Computed values

DFT-r2SCAN predicts that Li3Te2 (C2/m) has a theoretical energy gap of 1.6 eV. r2SCAN+rVV10 predicts that Si3As2S3 (P42/mnm) has a net spin moment of 0.0 μB per atom. HSE06+D3 predicts that AuRuF7 (P21/c) has a theoretical energy gap of 2.3 eV. DFT-r2SCAN gives the (101) surface plane of tetragonal SiS2 (I-42d) a surface energy σ of 0.8 J/m2. DFT-r2SCAN gives β-Ca2SiO4 (P21/c) a density of 3.33 g/cm^3, an energy relative to the most stable decomposition products of 14 meV/atom and a cohesive energy per atom of 6.20 eV/atom. Measurements on it find a density of 3.28 g/cm³ (monoclinic (belite)). DFT-r2SCAN gives rhombohedral Cr2S3 a cell volume per atom of 17 Å³ per atom. DFT-r2SCAN predicts that Zr3O2 (R3m) has a cell volume per atom of 15 Å³ per atom. r2SCAN+rVV10 predicts that Mg3O2(SeO3) (R-3m) has a cell volume per atom of 14 Å³ per atom.